{"compound": "ZrMo2Se4Te2", "space_group": "#8", "system": "-1.5% isotropic strain within the (010) plane", "method": "HISS+SOC", "calculated lowest direct band-gap energy E_dir [eV]": 0.669}